Computed values

## near-interfacial V_O in an amorphous HfO<sub>2</sub>/In<sub>3</sub>GaZn<sub>2</sub>O<sub>8</sub> bilayer, both layers amorphous, 0.7 Å deep in the a-In<sub>3</sub>GaZn<sub>2</sub>O<sub>8</sub> layer measured from interface 2, bonded to 1 Hf and 3 In
hybrid DFT (HSE06) results
remark: one site in one model; shallow levels aren't counted; a lower structure may be missing
stable charge across the gap of amorphous In3GaZn2O8: 2 e